First-principles data

Q: What does HSE06+D3(BJ) give for SeS$_7$ (P1) (remark: doubtful)?
A: The harmonic average of the effective mass of holes over crystal directions is 1.151 m_0.

Q: What does DFT (r2SCAN) give for the yttrium indium selenide YInSe$_3$ (R3c)?
A: The harmonic average of the effective mass of holes over crystal directions is 0.718 m_0.

Q: What does hybrid DFT (HSE06) give for TlHClBr (Cm) (remark: doubtful)?
A: The harmonic average of the effective mass of holes over crystal directions is 2.619 m_0.

Task: estimate the DFT (r2SCAN) result for the strontium tungsten sulfide SrW$_2$S$_6$ (C2/m) (remark: doubtful).
Answer: harmonic average of the effective mass of holes over crystal directions 0.662 m_0

Task: estimate the DFT (r2SCAN) result for the rubidium strontium tin selenide Rb$_2$SrSn$_2$Se$_4$ (C2/m) (remark: doubtful).
Answer: harmonic average of the effective mass of holes over crystal directions 0.636 m_0

Q: What does optB88-vdW give for LiAgGa2S4 (I-4) (remark: doubtful)?
A: The harmonic average of the effective mass of holes over crystal directions is 0.733 m_0.

Task: estimate the HSE03+SOC result for CuBSSe (I2$_1$2$_1$2$_1$).
Answer: harmonic average of the effective mass of holes over crystal directions 0.505 m_0, G$_H$ 56.51 GPa, modulus of elasticity (Hill average) 143.2 GPa, Poisson's ratio from the Hill-averaged bulk and shear moduli 0.267, polycrystalline longitudinal sound velocity 5.992 km/s and v$_t$ (polycrystal) 3.378 km/s

Task: estimate the DFT (PBEsol) result for the magnesium thallium chloride MgTl$_2$Cl$_4$ (C2/m).
Answer: harmonic average of the effective mass of holes over crystal directions 0.948 m_0, G$_H$ 10.59 GPa, modulus of elasticity (Hill average) 26.53 GPa, Poisson's ratio from the Hill-averaged bulk and shear moduli 0.252 and polycrystalline longitudinal sound velocity 2.462 km/s

Task: estimate the r2SCAN+rVV10 result for the lead aluminum titanium oxide PbAl$_2$TiO$_6$ (C2/c).
Answer: harmonic average of the effective mass of holes over crystal directions 1.418 m_0

Q: What does DFT (r2SCAN) give for Sc$_4$Sb$_3$AsO$_{12}$ (R3m) (remark: doubtful)?
A: The harmonic average of the effective mass of holes over crystal directions is 1.776 m_0.

Q: What does HLE17 give for BeZnCd$_8$S$_4$Te$_6$ (Pm)?
A: The harmonic average of the effective mass of holes over crystal directions is 0.396 m_0.

Task: estimate the PBEsol+D3(BJ) result for Ba$_2$Ca$_2$Ag$_4$TeS$_3$F$_4$ (I4mm).
Answer: harmonic average of the effective mass of holes over crystal directions 0.642 m_0

Task: estimate the r2SCAN+D3(BJ) result for MgBrAt (C2/m) (remark: doubtful).
Answer: harmonic average of the effective mass of holes over crystal directions 0.663 m_0

Task: estimate the DFT (r2SCAN) result for Cd$_8$TeSe$_4$S$_3$ (Cm).
Answer: harmonic average of the effective mass of holes over crystal directions 0.312 m_0 and ΔE$_{mix}$ vs. Pmc21 Cd$_2$SeS and Pmc21 Cd$_2$TeSe 11.41 meV atom⁻¹

Task: estimate the r2SCAN+rVV10 result for Fr$_2$TeS$_2$ (Cmc2$_1$).
Answer: harmonic average of the effective mass of holes over crystal directions 4.472 m_0

Task: estimate the DFT (r2SCAN) result for the radium cadmium arsenide RaCd$_2$As$_2$ (P$\bar{3}$m1).
Answer: harmonic average of the effective mass of holes over crystal directions 0.105 m_0